First-principles data

According to r²SCAN, BaZn2GaP [I4mm] has a number of electrons in occupied 4p states per Ga atom of 3.2, an occupied Ga 4p band center relative to the Fermi level of -2.96 eV, a number of electrons in occupied 3p states per P atom of 4.5 and an occupied P 3p band center relative to the Fermi level of -3.36 eV.
At the r²SCAN level, NbCo2Rh [P4/mmm, tetragonal] shows an interband ε2 averaged over 800–2500 nm of 24.
At the r²SCAN level, HfIn [C2/m, monoclinic] shows a NN Hf–Hf separation of 3.04 Å and a shortest Hf–In bond length of 3.07 Å.
According to r²SCAN, LiAc2NpS6 [P21/c] has a shortest Li–S bond length of 2.52 Å, a shortest Np–S bond length of 2.57 Å and a shortest Ac–S bond length of 3.00 Å.
According to r²SCAN, Ca2AuGa2 [C2/m, monoclinic] has a volume per atom of 23 Å3/atom.
At the r2SCAN+U shifted to the HSE06 gap level, BaNi(CO3)2 [R-3, rhombohedral] shows a lowest photon energy with direct absorption coefficient α_dir ≥ 1 μm⁻¹ of 5.48 eV, a calculated absorption onset energy minus bandgap of 0.23 eV, a lowest photon energy with direct absorption coefficient α_dir ≥ 10 μm⁻¹ of 6.32 eV, a direct optical absorption coefficient α at λ = 589 nm of 0.00 per μm and an ideal PCE at 0.5 μm absorber thickness (direct transitions only) of 0.0 %.
According to r²SCAN, L21 Ru2CrSi has a CBM effective mass of 1.30 m0.
According to r²SCAN, Mg3PtAg2 [P-3m1, trigonal] has an average Bader charge of Mg of 1.59 e, an average Bader charge of Pt of -2.35 e and an average Bader charge of Ag of -1.20 e.
At the r²SCAN level, YHfAl [P4/nmm, tetragonal] shows a shortest Hf–Al bond length of 2.93 Å and a shortest Y–Al bond length of 3.13 Å.
According to r2SCAN+rVV10, In2BiTe [Cmcm] has an interband ε2 at 0.5 eV of 29, an interband ε2 at 0.75 eV of 24, an interband ε2 at 1 eV of 19, an interband ε2 at 1.25 eV of 24, an interband ε2 at 1.5 eV of 22 and an interband ε2 at 2 eV of 26.
At the r2SCAN+rVV10 level, DySBr [Pmmn, orthorhombic] (remark: 4f levels left out) shows a dE_g/dP of -67.0 meV/GPa, a calculated dE_g/d ln V of 1.21 eV, a calculated logarithmic volume derivative of the minimum direct bandgap of 1.21 eV and a B of 18.1 GPa.
According to r²SCAN, Ca4PtAu [P4/mmm, tetragonal] has an optical absorption per unit volume of a small spherical particle in water between 400 and 700 nm of 54 μm²/μm³ and an optical absorption per unit volume of a small spherical particle in water between 700 and 1350 nm of 5.7 μm²/μm³.